Calculated properties

crystal, case, functional, remark, result
the aqueous cleavage of the Si-O bond of Si(OH)2F-OSi(OH)3 (a cluster model of SiO2) by water, "6 further explicit waters, in pure water, associative path", LC-ωPBE-D3(BJ)/SMD//B3LYP-D4, this method missed its lab check; the change with temperature is unreliable, "log10 of the Eyring rate per bond in s⁻¹ (80 °C, in pure water) 5.0; log10 of the Eyring rate per bond in s⁻¹ (160 °C, in pure water) 4.3"
"Si-Si bond breaking in SiF2-Si by H2O with H3PO4 assistance, edge site, ten-atom Si cage with H termination, (100)-face cluster model, aqueous", "extra explicit waters: 3, etchant: 1 M, mechanism: associative", ωB97M-V/C-PCM//B3LYP-D4, this method missed its lab check; the change with temperature is unreliable, "log10 of the Eyring rate per bond in s⁻¹ (80 °C, 1 mol/L of etchant) -3.4; log10 of the Eyring rate per bond in s⁻¹ (160 °C, 1 mol/L of etchant) -2.5"
"the aqueous cleavage of the Si-Si bond of SiHF-Si on an edge of a ten-atom cage cut from silicon and capped with H, as on a (100) face (a cluster model of silicon) by NH2O⁻", "3 further explicit waters, etchant at 1 mol/L, associative path", r2SCAN-D4/SMD//B3LYP-D4, "this method missed its lab check; the change with temperature is unreliable; another path, with a much lower barrier, may be taken instead", "log10 of the Eyring rate per bond in s⁻¹ (80 °C, 1 mol/L of etchant) 6.7"
aqueous cleavage of the Si-H bond of SiF3-H by HF2⁻ with NH4⁺, "microsolvated by 3 additional H2O, c(preassociated etchant) = 1 mol/L, associative path", DLPNO-CCSD(T)/CBS//B3LYP-D4 plus ωB97M-V/SMD solvation, "this method missed its lab check; the change with temperature is unreliable; rough, as its top isn't a saddle", "log10 of the Eyring rate per bond in s⁻¹ (80 °C, 1 mol/L of preassociated etchant) 6.1"
the aqueous cleavage of the Al-P bond of Al(OH)2(H2O)-PH2 (a cluster model of AlP) by water, "3 further explicit waters, in pure water, hydrolysis", DLPNO-CCSD(T)/CBS//B3LYP-D4 plus ωB97M-V/SMD solvation, "this method missed its lab check; the change with temperature is unreliable; the metal has fewer neighbors than in many solids, so may react far more easily than its film; the metal may hold too few waters; ωB97M-V's barriers on metals are below measured ones", "log10 of the Eyring rate per bond in s⁻¹ (80 °C, in pure water) 5.1; log10 of the Eyring rate per bond in s⁻¹ (160 °C, in pure water) 5.2"
cleavage of the Ge–O bond by aqueous OH⁻ in the Ge(OGeH3)(OH)2-OGeH3 cluster model of GeO2, "extra explicit waters: 3, etchant: 1 M, mechanism: associative", LC-ωPBE-D3(BJ)/SMD//B3LYP-D4, this method missed its lab check; the change with temperature is unreliable, "log10 of the Eyring rate per bond in s⁻¹ (80 °C, 1 mol/L of etchant) 5.5"
aqueous cleavage of the Si-N bond of Si(SiH3)2(NH2)-NHSiH3 (a cluster model of silicon-rich nitride) by HF with H3O⁺, "microsolvated by 3 additional H2O, c(preassociated etchant) = 1 mol/L, associative path", LC-ωPBE-D3(BJ)/SMD//B3LYP-D4, "this method missed its lab check; the change with temperature is unreliable; probably overstates the barrier, as another protonated group would leave first; rough, as its top isn't a saddle; ωB97M-V's Si-N barriers are far below those from measured etch rates", "log10 of the Eyring rate per bond in s⁻¹ (80 °C, 1 mol/L of preassociated etchant) 9.1"
acid hydrolysis of the Si-C bond of SiF3-CH2F by H3O⁺ in water (cluster model of an as-deposited or plasma-treated low-k film), "extra explicit waters: 3, etchant: 1 M, mechanism: associative", PBE0-D3(BJ)/SMD//B3LYP-D4, "this method missed its lab check; the change with temperature is unreliable; probably too high, as the hydronium must stay beside the bond", "log10 of the Eyring rate per bond in s⁻¹ (80 °C, 1 mol/L of etchant) -13.2; log10 of the Eyring rate per bond in s⁻¹ (160 °C, 1 mol/L of etchant) -10.4"
"hydrolytic scission of the Si–C bond of Si(OH)F2–CH3, a molecular model of low-k organosilicate glass, promoted by ethylenediamine (EDA) in water", "extra explicit waters: 3, etchant: 1 M, mechanism: associative", r2SCAN-D4/SMD//B3LYP-D4, this method missed its lab check; the change with temperature is unreliable, "log10 of the Eyring rate per bond in s⁻¹ (80 °C, 1 mol/L of etchant) -6.9"
neutral Sc–O bond hydrolysis in Sc(OH)F(H2O)–OSc(OH)2(H2O) (Sc2O3 cluster model) in water, "hydrolysis in pure water, 3 additional explicit water molecules", LC-ωPBE-D3(BJ)/SMD//B3LYP-D4, "this method missed its lab check; the change with temperature is unreliable; the metal has fewer neighbors than in many solids, so may react far more easily than its film; the metal may hold too few waters; ωB97M-V's barriers on metals are below measured ones; forms with a further bridge, which can be much lower, were left out", "log10 of the Eyring rate per bond in s⁻¹ (80 °C, in pure water) 6.9"
"Si nitride Si-N bond cleavage by OH⁻ (SiF3-N(SiH3)2 cluster, aqueous phase)", "extra explicit waters: 4, etchant: 1 M, mechanism: associative", PBE0-D3(BJ)/SMD//B3LYP-D4, this method missed its lab check; the change with temperature is unreliable; ωB97M-V's Si-N barriers are far below those from measured etch rates, "log10 of the Eyring rate per bond in s⁻¹ (80 °C, 1 mol/L of etchant) 2.0"
wet chemical oxidation of the In-P bond in InP (cluster model In(OH)2(H2O)-PH2) by aqueous Cl2, "stepwise oxidative pathway, 1 M etchant, 3 added explicit waters", r2SCAN-D4/SMD//B3LYP-D4, "this method missed its lab check; the change with temperature is unreliable; a lower path may exist; the metal has fewer neighbors than in many solids, so may react far more easily than its film; the metal may hold too few waters; ωB97M-V's barriers on metals are below measured ones", "log10 of the Eyring rate per bond in s⁻¹ (80 °C, 1 mol/L of etchant) 10.9"
aqueous cleavage of the Si-C bond of Si(OH)2F-CH2SiH3 (a cluster model of SiC or SiCO) by F⁻ with NH4⁺, "microsolvated by 3 additional H2O, c(preassociated etchant) = 1 mol/L, associative path", r2SCAN-D4/SMD//B3LYP-D4, this method missed its lab check; the change with temperature is unreliable, "log10 of the Eyring rate per bond in s⁻¹ (80 °C, 1 mol/L of preassociated etchant) -9.4"
the aqueous cleavage of the Si-N bond of Si(CH3)2(NH2)-NHSiH3 (a cluster model of SiCN) by OH⁻ with N(CH3)4⁺, "3 further explicit waters, etchant at 1 mol/L, its parts already together, associative path", ωB97M-V/C-PCM//B3LYP-D4, this method missed its lab check; the change with temperature is unreliable; ωB97M-V's Si-N barriers are far below those from measured etch rates, "log10 of the Eyring rate per bond in s⁻¹ (80 °C, 1 mol/L of preassociated etchant) -1.6"
aqueous reaction of HCl with Zr(OH)3-NHZr(OH)3 (a model cluster for the oxidised surface of zirconium nitride) that breaks the Zr–N bond, "via initial addition of the incoming ligand to the metal, 1 M etchant as a preformed complex, 3 added explicit waters", LC-ωPBE-D3(BJ)/SMD//B3LYP-D4, "this method missed its lab check; the change with temperature is unreliable; the metal has fewer neighbors than in many solids, so may react far more easily than its film; the metal may hold too few waters; ωB97M-V's barriers on metals are below measured ones; forms with a further bridge, which can be much lower, were left out", "log10 of the Eyring rate per bond in s⁻¹ (80 °C, 1 mol/L of preassociated etchant) 5.5"
oxidation of the germanium model compound Ge(OH)F2–GeH3 at its Ge–Ge bond with AcOOH in water, "stepwise oxidative pathway, 1 M etchant, 3 added explicit waters", PBE0-D3(BJ)/SMD//B3LYP-D4, "this method missed its lab check; the change with temperature is unreliable; B3LYP-D4 and ωB97M-V disagree, so the saddle may be misplaced; ωB97M-V's barriers for Ge and SiGe are far above those from measured etch rates", "log10 of the Eyring rate per bond in s⁻¹ (80 °C, 1 mol/L of etchant) -1.5"
HF2⁻ attack on the Si-O bond of Si(C(CH3)3)(OH)2-OSiH3 in water (cluster model of a low-k dielectric or a silane monolayer), "extra explicit waters: 3, etchant: 1 M, mechanism: associative", LC-ωPBE-D3(BJ)/SMD//B3LYP-D4, this method missed its lab check; the change with temperature is unreliable, "log10 of the Eyring rate per bond in s⁻¹ (80 °C, 1 mol/L of etchant) -0.7"
Si–Si bond cleavage in the silicon cluster model SiH3-SiH3 by HF in water, "etchant 1 mol dm⁻³, 1 additional explicit solvent water, direct route with no adduct", ωB97M-V/C-PCM//B3LYP-D4, this method missed its lab check; the change with temperature is unreliable; a structure keeps a stray imaginary mode, "log10 of the Eyring rate per bond in s⁻¹ (80 °C, 1 mol/L of etchant) -13.7"
the aqueous cleavage of the Si-O bond of SiF3-OSn(OH)3 (a cluster model of a silicate of Sn) by water, "3 further explicit waters, in pure water, associative path", LC-ωPBE-D3(BJ)/SMD//B3LYP-D4, "this method missed its lab check; the change with temperature is unreliable; the metal has fewer neighbors than in many solids, so may react far more easily than its film; the metal may hold too few waters; forms with a further bridge, which can be much lower, were left out", "log10 of the Eyring rate per bond in s⁻¹ (80 °C, in pure water) 7.4; log10 of the Eyring rate per bond in s⁻¹ (160 °C, in pure water) 8.1"
aqueous-phase F⁻ plus NH4⁺ step cleaving the Ge-Ge bond of Ge(GeH3)2(OH)-GeH3 (cluster representation of germanium), "reactants plus 3 explicit H2O, preformed etchant complex conc. 1 M, direct non-adduct route", r2SCAN-D4/SMD//B3LYP-D4, this method missed its lab check; the change with temperature is unreliable; ωB97M-V's barriers for Ge and SiGe are far above those from measured etch rates, "log10 of the Eyring rate per bond in s⁻¹ (80 °C, 1 mol/L of preassociated etchant) -6.3"
the aqueous oxidation of the Si-Si bond of SiF3-SiH3 (a cluster model of silicon) by H2O2 with NH3, "3 further explicit waters, etchant at 1 mol/L, its parts already together, multistep oxidation", ωB97M-V/C-PCM//B3LYP-D4, "this method missed its lab check; the change with temperature is unreliable; a deeper minimum may come first, from which it would be higher", "log10 of the Eyring rate per bond in s⁻¹ (80 °C, 1 mol/L of preassociated etchant) 5.7"
oxidation by aqueous H2O2 plus HF of the Si-Si back bond of Si(OH)F-Si on an edge of an H-capped Si10 cluster ((100) model), "multi-step oxidation pathway, 3 extra explicit waters, 1 mol L⁻¹ pre-associated etchant", LC-ωPBE-D3(BJ)/SMD//B3LYP-D4, this method missed its lab check; the change with temperature is unreliable, "log10 of the Eyring rate per bond in s⁻¹ (80 °C, 1 mol/L of preassociated etchant) 0.0"
"Si nitride Si-N bond cleavage by H2F3⁻ (SiH(OH)2-NHSiH3 cluster, aqueous phase)", "extra explicit waters: 3, etchant: 1 M, mechanism: associative", r2SCAN-D4/SMD//B3LYP-D4, this method missed its lab check; the change with temperature is unreliable; ωB97M-V's Si-N barriers are far below those from measured etch rates, "log10 of the Eyring rate per bond in s⁻¹ (80 °C, 1 mol/L of etchant) 5.6"
aqueous cleavage of the Si-O bond of Si(OH)3-OAl(OH)3⁻ (a cluster model of a silicate of Al) by F⁻, "extra explicit waters: 3, etchant: 1 M, mechanism: associative", LC-ωPBE-D3(BJ)/SMD//B3LYP-D4, "this method missed its lab check; the change with temperature is unreliable; continuum solvation is poor at so high a charge; the metal has fewer neighbors than in many solids, so may react far more easily than its film; the metal may hold too few waters; forms with a further bridge, which can be much lower, were left out", "log10 of the Eyring rate per bond in s⁻¹ (80 °C, 1 mol/L of etchant) -4.2"